PET-MAD-S 1.6 (machine-learned potential) run on Li5NaTe2F2 [I4/mmm] finished: aggregate shear-wave velocity VS = 2.928 km/s, Debye temperature from elastic wave velocities = 383.2 K
GGA-PBEsol run on ordered Hf0.25Ti0.75Zn2 [P3m1], neutral Ti vacancy defect (Vac_Ti) (next to 3 Hf, 1 Ti and 12 Zn), vs. pure elements, 36 atoms/cell finished: E_f = 2.11 eV
GGA-PBEsol run on Rh2Cu [P-3m1], neutral Rh vacancy, 27-atom cell, Rh-rich finished: E_f = 1.98 eV
r²SCAN run on (001)-oriented NiPd2 surface [I4/mmm], thickness t = 16.3 Å finished: WF = 4.90 eV
PET-OMat-S (machine-learned potential) run on (10-10)-oriented Ag6Sr2Ba surface [P6/mmm], thickness t = 7.1 Å finished: γ_surf = 0.58 J/m2
r²SCAN run on cesium strontium fluoride [P4/mbm], neutral F vacancy defect (Vac_F) (2-fold site), calculated in a cell of 30 atoms finished: cell spin magnetic moment = 1 μB, max. atomic spin moment ms = 0.029 μB
PBEsol+DMFT run on (100)-oriented Co2YSi2 surface [I4/mmm], thickness t = 3.8 Å finished: long-time d-shell moment in the paramagnet (maximum over sites) = 0.288 μB, max. d-shell μ_inst = 1.402 μB, quasiparticle mass enhancement 1/Z = 1.360
r²SCAN run on (11-20)-oriented silver chloride surface [R3m], thickness t = 10.4 Å finished: electron affinity = 4.77 eV; vs observed: AgCl (Fm-3m): electron affinity 3 eV
MACE-MPA-0 (machine-learned potential) run on SrNiSi2 [R-3m] finished: modulus of rigidity (Hill average) = 52.19 GPa, Hill-averaged Young's modulus = 129.5 GPa, C11 = 198.8 GPa, C12 = 65.46 GPa, C13 = 35.44 GPa, C33 = 115.5 GPa
HSE run on Sn2MnBa3O9 [P-3m1], Nb incorporated on the Sn sublattice (Nb_Sn), on 1 of 4 sublattice sites (remark: doubtful: the run may have ended in a false, metastable or unconverged electronic or spin state) finished: theoretical max. energy gap near EF = 1.359 eV, theoretical highest occupied to lowest unoccupied eigenvalue gap = 0.000 eV
r²SCAN run on NiYb2BaO5 [Immm] (remark: 4f moments left out) finished: max. atomic spin moment ms = 1.640 μB
r²SCAN run on Sr2MgPoO6 [C2/m], neutral O vacancy (3-fold site), 30-atom cell, from the pure elements finished: E_f = 2.21 eV
r2SCAN+SOC run on Hf2NbPd9 [P4/mmm], neutral Nb-on-Pd antisite (site 2 of 4), 24-atom cell, from the pure elements finished: E_f = 1.96 eV
GGA-PBEsol run on SnPdGd [P-62m] finished: magnetization M = 2.37 μB per atom
r2SCAN+SOC run on Ti3Ge [Cmcm] (remark: doubtful: it includes the strain energy of another functional's geometry) finished: ΔEf = -0.47 eV/atom
r²SCAN run on CdAg2SiS2Se2 [P1] finished: V/N = 23.8 Å3/atom